Simulation summary

| compound | space group | case | functional | remark | calculated band gap [eV] | observed |
|---|---|---|---|---|---|---|
| SnGeSe2 | - | 2D sheet, +4.5% biaxial strain in its plane | hybrid DFT (HSE06) | - | 1.85 | - |
| beta-Si3N4 | P63/m | - | HSE06@PBE | - | 5.79 | Si3N4 (amorphous): band gap 5.0 eV (approximate value) |
| MoWSe2Te2 | P3m1, trigonal | - | DFT (r2SCAN) | doubtful: the k-points may have missed a band edge, or a crossing of bands | 0.65 | - |
| Ni2Co3Si10 | C2/m, monoclinic | -4.5% biaxial strain in the (001) plane, other dimensions held | DFT (PBEsol) | - | 0.00 | - |
| HfPbO2S | P4/mmm, tetragonal | at 3 GPa | DFT-LDA | - | 1.30 | - |
| FeMnB8 | C2/m, monoclinic | - | PBE+rVV10L | - | 0.00 | - |
| AgNaO | I4/mmm, tetragonal | -2% uniaxial strain along [001] | DFT (PBE) | - | 1.24 | - |
| Ag4Cu3Al | Pmm2 | +3% biaxial strain in the (100) plane, other dimensions held | DFT (r2SCAN) | - | 0.00 | - |
| SnCdMgO3 | P4mm, tetragonal | - | HSEsol | - | 0.52 | - |
| Al5GaN4As2 | P3m1, trigonal | - | DFT (PBE) | - | 0.00 | - |
| antiperovskite PbCa3O | - | +1% uniaxial strain along [110] | DFT-LDA | - | 0.00 | - |
| TlAuI4 | P2_1/c, monoclinic | +1.5% biaxial strain in the (001) plane, other dimensions held | DFT-LDA | doubtful: the gap is so narrow that the bands may be crossed or inverted | 0.04 | - |
| zinc sulphide | P3m1, trigonal | - | HSE06@PBE | - | 3.17 | ZnS (sphalerite, F-43m): band gap 3.6 eV |
| In6Sb5N | P31m, trigonal | -3.6% biaxial strain in the (0001) plane | rev-vdW-DF2 | - | 0.00 | - |
| cesium fluoride | - | 2D sheet, on the lattice of TlF | DFT-LDA | - | 4.04 | - |
| Sn2CuAg5 | Pm, monoclinic | -0.5% uniaxial strain along [001] | DFT-LDA | - | 0.00 | - |